Simulation summary

PBEsol on HSE06 geometries run on ZB indium phosphide, Mg_In-V_P complex, charge +1, spin 1/2, about C3v symmetry, nucleus: P with 4 In at 2.55 to 2.56 Å, 6.29 Å from the atom with the most spin, mean of 3 alike (remark: this charge is never the stable one) finished: spin-up minus spin-down electron count in the atom's Voronoi cell = 0.009 electrons
r²SCAN on HSE06 geometries run on B1 magnesium oxide, Cd_Mg center, charge +1, spin 1/2, about D2h symmetry, nucleus: Cd with 6 O at 2.14 to 2.22 Å, part of the defect, 2.14 Å from the atom with the most spin finished: spin-up minus spin-down electron count in the atom's Voronoi cell = 0.121 electrons